formula & system & functional & remark & +1/0 CTL relative to the In₀.₅Ga₀.₅As VBM [eV] \\
\hline
V_In defect in the vicinity of the interface between Al₂O₃ and the As-terminated (001) surface of In₀.₅Ga₀.₅As & depth 8.4 Å in In₀.₅Ga₀.₅As from interface 2, the lower (001) In₀.₅Ga₀.₅As face, As-terminated, in contact with Al₂O₃, bonded to 4 As & TASK & one site in one model; a metastable level in HSE06; the defect moves or rebonds away from this site; not converged with the cell's size; the same calculation in HSE06 missed its lab check & 0.57 \\